| formula | space group | case | functional | remark | formation energy [eV] |
|---|---|---|---|---|---|
| TiHf6N7 | No. 148 | neutral missing nitrogen atom (next to 6 Hf), 28-atom cell, μ_i = μ_i(pure element) | mBEEF | doubtful: it includes the strain energy of another functional's geometry | 3.40 |